When a cadmium-for-silver substitution (CdAg) in CsAgTeS3 (P21/c, no. 14) (1 in 4) is calculated with hybrid DFT (HSE06), the computed gap between filled and empty levels is 0.000 eV and the largest spin moment on one atom is 0.074 μB.

When a neutral Mn vacancy (site 2 of 2) in MnBi2Te4 (P-1) (28-atom cell) is calculated with DFT (PBEsol) (remark: not the ground state), the computed gap between filled and empty levels is 0.000 eV.

We ran hybrid DFT (HSE06) on a neutral mercury antisite on the tellurium site (HgTe) (site 3 of 5) in ordered Hg0.4Zn0.6Te (Cm, no. 8) (30-atom cell) and found that its computed gap between filled and empty levels is 0.000 eV.

We ran DFT (r2SCAN) on a phosphorus-for-sulfur substitution (PS) (site 5 of 6) in Zn7S6Te (P1, no. 1) (1 in 12) and found that its computed gap between filled and empty levels is 0.000 eV.